barium ruthenium phosphide BaRuP in P4/nmm
functional: r2SCAN
ρ_ph(300 K) along the most conductive axis: 39.85 uOhm cm

intermetallic YNi2Al3 in P6/mmm
functional: PBEsol
ρ_ph(300 K) along the most conductive axis: 13.02 uOhm cm
electrical resistivity anisotropy ratio (max/min): 1.93
resistivity due to phonon scattering at 77 K, calculated with Ziman's formula: 2.89 uOhm cm
temperature coefficient of the phonon-limited resistivity at room temperature: 0.37 % per K
electron mean free time in the Drude model at room temperature: 11.8 fs
plasma frequency (PBEsol): 4.65 eV

intermetallic IrCuBe2 in P4/mmm
functional: PBEsol
ρ_ph(300 K) along the most conductive axis: 6.35 uOhm cm
electrical resistivity anisotropy ratio (max/min): 1.29
resistivity due to phonon scattering at 77 K, calculated with Ziman's formula: 0.85 uOhm cm
temperature coefficient of the phonon-limited resistivity at room temperature: 0.419 % per K
electron mean free time in the Drude model at room temperature: 17.9 fs
plasma frequency (PBEsol): 6.31 eV

intermetallic Ca2MgPt2 in Immm
functional: PBEsol
ρ_ph(300 K) along the most conductive axis: 7.96 uOhm cm
electrical resistivity anisotropy ratio (max/min): 1.53
resistivity due to phonon scattering at 77 K, calculated with Ziman's formula: 1.68 uOhm cm
temperature coefficient of the phonon-limited resistivity at room temperature: 0.35 % per K
electron mean free time in the Drude model at room temperature: 22.0 fs
plasma frequency (PBEsol): 4.93 eV

scandium iridium germanide ScIrGe in Pnma
functional: PBEsol
ρ_ph(300 K) along the most conductive axis: 65.26 uOhm cm
electrical resistivity anisotropy ratio (max/min): 2.08
resistivity due to phonon scattering at 77 K, calculated with Ziman's formula: 14.02 uOhm cm
temperature coefficient of the phonon-limited resistivity at room temperature: 0.363 % per K
electron mean free time in the Drude model at room temperature: 15.7 fs
plasma frequency (PBEsol): 1.90 eV

strontium platinum hydride Sr2PtH6 in Fm-3m
functional: PBEsol
ρ_ph(300 K) along the most conductive axis: 110.31 uOhm cm
electrical resistivity anisotropy ratio (max/min): 1.00
resistivity due to phonon scattering at 77 K, calculated with Ziman's formula: 17.50 uOhm cm
temperature coefficient of the phonon-limited resistivity at room temperature: 0.51 % per K
electron mean free time in the Drude model at room temperature: 9.7 fs
plasma frequency (PBEsol): 2.13 eV

La3SiH4 in P4/mmm
functional: PBEsol
ρ_ph(300 K) along the most conductive axis: 49.82 uOhm cm
electrical resistivity anisotropy ratio (max/min): 1.21
resistivity due to phonon scattering at 77 K, calculated with Ziman's formula: 10.12 uOhm cm
temperature coefficient of the phonon-limited resistivity at room temperature: 0.369 % per K
electron mean free time in the Drude model at room temperature: 12.8 fs
plasma frequency (PBEsol): 2.60 eV

Cu2Sb in P4/nmm
functional: r2SCAN
ρ_ph(300 K) along the most conductive axis: 8.81 uOhm cm
electrical resistivity anisotropy ratio (max/min): 1.27
phonon contribution to the resistivity at 77 K (Ziman formula, r2SCAN meta-GGA): 1.83 uOhm cm
temperature coefficient of the phonon-limited resistivity at room temperature in r2SCAN: 0.35 % per K
r2SCAN Drude scattering time τ at room temperature: 12.1 fs
plasma energy ħω_p (r2SCAN): 6.53 eV